Within r2SCAN, Sr<sub>7</sub>V<sub>4</sub>Te<sub>12</sub>O<sub>41</sub> (P-1, #2) is found to have an average Bader charge of Sr of 1.68 e, an average Bader charge of V of 2.25 e, an average Bader charge of Te of 2.41 e and an average Bader charge of O of -1.21 e.
Within r2SCAN, Y<sub>2</sub>Mn<sub>3</sub>Ge<sub>5</sub> (Ibam, #72) is found to have an average Bader charge of Y of 1.68 e, an average Bader charge of Mn of 0.27 e and an average Bader charge of Ge of -0.83 e.
CaReO4Cl·2H2O (Cmcm) was studied in r2SCAN, where its average Bader charge of Ca equals 1.70 e, its average Bader charge of Re equals 2.99 e, its average Bader charge of O equals -1.06 e, its average Bader charge of H equals 0.61 e and its average Bader charge of Cl equals -0.75 e.
I6PuSr (C2/c, #15) was studied in r2SCAN+rVV10, where its average Bader charge of Sr equals 1.53 e, its average Bader charge of Pu equals 1.84 e and its average Bader charge of I equals -0.56 e.
Within r2SCAN, La<sub>5</sub>Ru<sub>2</sub>In (I4/mcm, #140) is found to have an average Bader charge of La of 1.04 e, an average Bader charge of Ru of -1.70 e and an average Bader charge of In of -1.79 e.
Within r2SCAN, Th<sub>6</sub>CoTl<sub>2</sub> (P-62m, #189) is found to have an average Bader charge of Th of 0.72 e, an average Bader charge of Co of -1.57 e and an average Bader charge of Tl of -1.37 e.
La2IrAu3Ga4 (P-4m2) was studied in r2SCAN, where its average Bader charge of La equals 1.66 e, its average Bader charge of Ir equals -1.08 e, its average Bader charge of Au equals -1.19 e and its average Bader charge of Ga equals 0.34 e.
Within r2SCAN, Sr<sub>3</sub>Ag<sub>9</sub>In<sub>2</sub> (Immm, #71) is found to have an average Bader charge of Sr of 1.40 e, an average Bader charge of Ag of -0.49 e and an average Bader charge of In of 0.08 e.
La<sub>3</sub>Ag<sub>2</sub>In (P-3m1, #164) was studied in r2SCAN, where its average Bader charge of La equals 1.28 e, its average Bader charge of Ag equals -1.22 e and its average Bader charge of In equals -1.38 e.
TiO(SeO<sub>4</sub>) (Pnma, #62) was studied in r2SCAN, where its average Bader charge of Ti equals 2.40 e, its average Bader charge of Se equals 3.12 e and its average Bader charge of O equals -1.11 e.
Mn<sub>3</sub>Rh<sub>4</sub>Al (Pmmm, #47) was studied in r2SCAN, where its average Bader charge of Mn equals 0.82 e, its average Bader charge of Rh equals -1.11 e and its average Bader charge of Al equals 1.98 e.
Within r2SCAN, YCo<sub>2</sub>GeP (I4mm, #107) is found to have an average Bader charge of Y of 1.73 e, an average Bader charge of Co of -0.17 e, an average Bader charge of Ge of -0.46 e and an average Bader charge of P of -0.93 e.
Within r2SCAN+rVV10, Cs<sub>2</sub>NaTl<sub>3</sub>Br<sub>6</sub> (C2/m, #12) is found to have an average Bader charge of Cs of 0.82 e, an average Bader charge of Na of 0.89 e, an average Bader charge of Tl of 0.67 e and an average Bader charge of Br of -0.76 e.
Within r2SCAN, ZrTi<sub>3</sub>Zn (P-1, #2) is found to have an average Bader charge of Zr of 0.64 e, an average Bader charge of Ti of 0.18 e and an average Bader charge of Zn of -1.17 e.
Within r2SCAN, NaSiP (Cmcm, #63) is found to have an average Bader charge of Na of 0.83 e, an average Bader charge of Si of 0.99 e and an average Bader charge of P of -1.82 e.
cotunnite-type CaH<sub>2</sub> was studied in r2SCAN, where its average Bader charge of Ca equals 1.48 e and its average Bader charge of H equals -0.74 e.